Computed values

Crystal, Case, Theory, Remark, Vertical level above valence band of bixbyite In2O3 (charge +1 to +2) [eV], Relaxation energy after the vertical transition from charge +1 to +2 [eV], "Total mass-weighted displacement, +2/+1 [amu^½ Å]"
an O vacancy near the interface of amorphous Al2O3 on bixbyite In2O3(001), "5.1 Å into the amorphous Al2O3 from interface 2, at a site bonded to 3 Al", hybrid DFT (HSE06), one site in one model; one charge is only metastable; a nearby site is lower; a lower state of another sort isn't counted; the defect moves or rebonds away from this site; a lower structure may be missing; this method missed its lab check; includes rebonding, 1.90, 2.66, 11.1